## the aqueous reaction H2SO4 + Ga(OH)2(NHGa(OH)2(H2O))(H2O) → S(O)2(OH)(OGa(OH)2(H2O)) + Ga(OH)2(NH2)(H2O), undissociated molecules at 1 mol/L in pure water, no explicit solvent
LC-ωPBE-D3(BJ)/SMD//B3LYP-D4 results
remark: checked against only a few measurements
reaction Gibbs energy ΔrG at 25 °C: -67.5 kJ/mol

## aqueous reaction H15FSi10 (SMILES F[SiH]1[SiH]2[SiH2][SiH]3[SiH2][SiH]([SiH2]2)[SiH2][SiH]1[SiH2]3) + H2O → H17FOSi10 (SMILES O[SiH](F)[SiH]1[SiH2][SiH]2[SiH2][SiH2][SiH2][SiH]([SiH2]2)[SiH2]1), purely implicit solvation in pure water, undissociated molecules at 1 M
LC-ωPBE-D3(BJ)/SMD//B3LYP-D4 results
remark: checked against only a few measurements
reaction Gibbs energy ΔrG at 25 °C: -47.4 kJ/mol

## reaction H₂O + Ge(OH)₃(NHGe(OH)₃) → Ge(OH)₃(NH₂) + Ge(OH)₄ in aqueous solution, purely implicit solvation in pure water, undissociated molecules at 1 M
LC-ωPBE-D3(BJ)/SMD//B3LYP-D4 results
remark: checked against only a few measurements
reaction Gibbs energy ΔrG at 25 °C: -19.3 kJ/mol

## the aqueous reaction HF + Si(OH)3(OSiF3) → SiF3(OH) + SiF(OH)3, undissociated molecules at 1 mol/L in pure water, no explicit solvent
r2SCAN-D4/SMD//B3LYP-D4 results
remark: checked against only a few measurements; the continuum hydrates HF too weakly
reaction Gibbs energy ΔrG at 25 °C: -37.2 kJ/mol

## HOCl + Si(OH)₃(SiH₃) → HCl + Si(OH)₃(OSiH₃) (in water), purely implicit solvation in pure water, undissociated molecules at 1 M
PBE0-D3(BJ)/SMD//B3LYP-D4 results
remark: checked against only a few measurements
reaction Gibbs energy ΔrG at 25 °C: -437.6 kJ/mol

## reaction HF + Sn(OH)₃(NHSn(OH)₃) → Sn(OH)₃(NH₂) + SnF(OH)₃ in aqueous solution, purely implicit solvation in pure water, undissociated molecules at 1 M
LC-ωPBE-D3(BJ)/SMD//B3LYP-D4 results
remark: checked against only a few measurements; the continuum hydrates HF too weakly
reaction Gibbs energy ΔrG at 25 °C: -41.1 kJ/mol

## reaction HCl + Sn(OH)₂(CH₃)(OSn(OH)₂(CH₃)) → SnCl(OH)₂(CH₃) + Sn(OH)₃(CH₃) in aqueous solution, purely implicit solvation in pure water, undissociated molecules at 1 M
DLPNO-CCSD(T)/CBS//B3LYP-D4 plus ωB97M-V/SMD solvation results
remark: checked against only a few measurements
reaction Gibbs energy ΔrG at 25 °C: -68.9 kJ/mol

## the aqueous reaction H3PO4 + H4O4Si2 (SMILES O[Si]1(O)O[SiH2]O1) → Si(OH)2(OSiH2OH)(OP(O)(OH)2), undissociated molecules at 1 mol/L in pure water, no explicit solvent
PBE0-D3(BJ)/SMD//B3LYP-D4 results
remark: checked against only a few measurements
reaction Gibbs energy ΔrG at 25 °C: -84.9 kJ/mol